Calculated properties

* 4H-carborundum in P63mc, Ti interstitial (Ti_i), net spin moment: 0 μB for charge +4, 1 μB for charge +3: HISS (remark: an unsure charge correction; this method missed its lab check) E(4+/3+) - E_VBM 0.21 eV, E_CBM - E(4+/3+) 3.47 eV
* monoclinic hafnium(IV) oxide in P21/c, Hf-site Pd (Pd_Hf), net spin moment: 0 μB for charge -2, 1 μB for charge -3: HSE06 E(2-/3-) - E_VBM 4.41 eV, E_CBM - E(2-/3-) 1.31 eV
* zinc-blende BP in F-43m, Fe on B's site: HSE06 (remark: less sure for a partly filled d or f shell; this method missed its lab check) E(1+/0) - E_VBM 0.57 eV, donor ionization energy (1+/0) 1.39 eV, acceptor ionization energy (0/1-) 1.51 eV, E_CBM - E(0/1-) 0.46 eV
* indium gallium zinc oxide (InGaZnO4) in P2/m, complex of an O-site vacancy and a H interstitial (V_O–H_i), cation-ordered structure, O site coordinated by 3 In + 1 Zn, average distance 2.12 Å, total magnetic moment 1 μB for q = +2 and 0 μB for q = +1, metastable configuration for q = +1: HSE06 (remark: one charge is never the lowest (negative U); the pair isn't bound at some charges) E(2+/1+) - E_VBM 2.24 eV, E_CBM - E(2+/1+) 0.78 eV
* zirconium(IV) oxide (ZrO2) in Pca21, F interstitial (F_i): r2SCAN with HSE06 band edges (remark: a lower state may be missing; the guest may have taken a host atom's site; the host's gap may be too narrow; the carriers probably lie mostly on the host's atoms) E(1+/1-) - E_VBM 1.73 eV, E_CBM - E(1+/1-) 3.77 eV
* sapphire (aluminum(III) oxide), complex of Al-site Si and an O-site vacancy (Si_Al–V_O), charge-state-specific ground-state geometry: DD-r2SCAN (remark: not checked against measurements) E(1-/2-) - E_VBM 8.11 eV, ∂(ε(-1/-2) − E_VBM)/∂P 32 meV/GPa, linear pressure coefficient of E_CBM − ε(-1/-2) 18 meV/GPa
* niobium substituting for molybdenum next to one hydrogen adatom in free-standing monolayer 2H-MoS2: dielectric-dependent range-separated hybrid r2SCAN (remark: the same atoms are lower as another defect; such values missed their lab check) acceptor ionization energy (0/1-) 2.50 eV, E_CBM - E(0/1-) 0.25 eV, ε(0/-1) vs. vacuum -4.16 eV
* quartz (silicon(IV) oxide) in P3221, Si-site Cu (Cu_Si): DD-RSH-CAM (remark: less sure for a partly filled d or f shell; the host's gap may be too wide; this method missed its lab check) acceptor ionization energy (0/1-) 3.72 eV, E_CBM - E(0/1-) 7.20 eV, E(1-/2-) - E_VBM 6.02 eV, E_CBM - E(1-/2-) 4.91 eV